PBE predicts that the (110) CuNiSe2S2 surface in P2/m (film 5.8 angstroms in thickness) has a density of states N(E) averaged over approximately EF ± 0.2 eV of 0.588 states/eV per atom. PBEsol gives the (010) WTa2CN2 surface in Amm2 (film 4.4 angstroms in thickness) a density of states N(E) averaged over approximately EF ± 0.2 eV of 0.873 states/eV per atom. RPBE gives the (100) NiTiSi2 surface in Pmn21 (film 7.6 angstroms in thickness) a density of states N(E) averaged over approximately EF ± 0.2 eV of 0.458 states/eV per atom. PBE predicts that the (010) CrCdTe2 surface in R3m (film 8.9 angstroms in thickness) has a density of states N(E) averaged over approximately EF ± 0.2 eV of 0.265 states/eV per atom, a spin polarization around the Fermi energy of 67.30 % and a largest single-site spin moment (m_max) of 4.177 μ_B. PBE gives the (001) W2Ta surface in Fmmm (film 13.5 angstroms in thickness) a density of states N(E) averaged over approximately EF ± 0.2 eV of 0.603 states/eV per atom. r2SCAN gives the (0001) C40 NbSi2 surface in P6422 (film 8.8 angstroms in thickness) a density of states N(E) averaged over approximately EF ± 0.2 eV of 0.709 states/eV per atom. PBE+D3(BJ) gives a sheet of MoSeTe in Pmn21 (3 layers) a density of states N(E) averaged over approximately EF ± 0.2 eV of 0.315 states/eV per atom. WC predicts that CuPt-type AgPt has a density of states N(E) averaged over approximately EF ± 0.2 eV of 0.417 states/eV per atom and an average Fermi velocity of 8.193 10⁵ m/s.